Formula & Space group & Case & Functional & Result \\
\hline
Hg2Mg3S4Se & R3m & -2% biaxial strain in the (0001) plane & SevenNet-0 (machine-learned potential) & energy relative to the unstrained cell 4.969 meV/atom; mean in-plane stress, positive in tension -1.613 GPa \\
zinc-blende AlP & F$\bar{4}$3m & [110]–[001] shear strain: +2.25% & PET-OMAD-S (machine-learned potential) & energy relative to the unstrained cell 1.866 meV/atom; shear stress 1.274 GPa \\
pyrochlore Hf$_{2}$Y$_{2}$O$_{7}$ & Fd$\bar{3}$m & biaxial ε$_{∥}$ = -1%, (001) plane & MACE-MPA-0+D3(BJ) (machine-learned potential) & energy relative to the unstrained cell 3.115 meV/atom; mean in-plane stress, positive in tension -3.900 GPa \\
cubic AlLaO$_{3}$ & - & biaxial ε$_{∥}$ = -1%, (111) plane & PET-OMat-S (machine-learned potential) & energy relative to the unstrained cell 3.099 meV/atom; mean in-plane stress, positive in tension -4.572 GPa \\